Formula & Space group & Method & Result \\
\hline
In$_2$Zn$_2$Ag$_3$ & P$\bar{1}$ & r2SCAN meta-GGA & unscreened Drude plasma energy 7.02 eV; minimum unscreened plasma energy over polarizations 6.45 eV; lowest plasmon frequency 9.86 eV; plasmonic figure of merit −ε′/ε″ at 633 nm 0.98; opaque-surface solar absorptance α$_{sol}$ 21 %; light transmittance τ$_v$ of a 10 nm layer 16 % \\
CuNi$_3$Y$_3$ & Cmcm & r2SCAN meta-GGA & unscreened Drude plasma energy 2.97 eV; minimum unscreened plasma energy over polarizations 1.95 eV; lowest plasmon frequency 13.11 eV; plasmonic figure of merit −ε′/ε″ at 633 nm 0.07; opaque-surface solar absorptance α$_{sol}$ 39 %; light transmittance τ$_v$ of a 10 nm layer 24 % \\
Ag$_3$La$_2$Ca & P4/mmm & r2SCAN meta-GGA & unscreened Drude plasma energy 4.35 eV; minimum unscreened plasma energy over polarizations 3.67 eV; lowest plasmon frequency 10.57 eV; plasmonic figure of merit −ε′/ε″ at 633 nm 0.47; opaque-surface solar absorptance α$_{sol}$ 39 %; light transmittance τ$_v$ of a 10 nm layer 41 % \\
Sn$_4$Pt$_3$Ba$_2$Ge & P$\bar{4}$m2 & r2SCAN meta-GGA & unscreened Drude plasma energy 3.52 eV; minimum unscreened plasma energy over polarizations 2.03 eV; lowest plasmon frequency 11.80 eV; plasmonic figure of merit −ε′/ε″ at 633 nm 0.32; opaque-surface solar absorptance α$_{sol}$ 40 %; light transmittance τ$_v$ of a 10 nm layer 32 % \\
RuY$_2$ & I4/mmm & r2SCAN+rVV10 & unscreened Drude plasma energy 3.65 eV; minimum unscreened plasma energy over polarizations 3.09 eV; lowest plasmon frequency 12.39 eV; plasmonic figure of merit −ε′/ε″ at 633 nm 0.06; opaque-surface solar absorptance α$_{sol}$ 46 %; light transmittance τ$_v$ of a 10 nm layer 31 % \\
CuCoTi$_4$ & P4/mmm & r2SCAN meta-GGA & unscreened Drude plasma energy 3.56 eV; minimum unscreened plasma energy over polarizations 2.53 eV; lowest plasmon frequency 16.17 eV; opaque-surface solar absorptance α$_{sol}$ 40 %; light transmittance τ$_v$ of a 10 nm layer 17 %; width of the energy range where the principal components of Re ε differ in sign 0.00 eV \\
AlMn$_5$Nb$_4$ & P4/mmm & r2SCAN meta-GGA & unscreened Drude plasma energy 3.52 eV; minimum unscreened plasma energy over polarizations 1.94 eV; lowest plasmon frequency 20.20 eV; opaque-surface solar absorptance α$_{sol}$ 40 %; light transmittance τ$_v$ of a 10 nm layer 14 %; width of the energy range where the principal components of Re ε differ in sign 0.00 eV \\
Sn$_2$Ni$_2$Y & C2/m & r2SCAN meta-GGA & unscreened Drude plasma energy 4.88 eV; minimum unscreened plasma energy over polarizations 4.73 eV; lowest plasmon frequency 13.90 eV; opaque-surface solar absorptance α$_{sol}$ 45 %; light transmittance τ$_v$ of a 10 nm layer 33 %; width of the energy range where the principal components of Re ε differ in sign 0.00 eV \\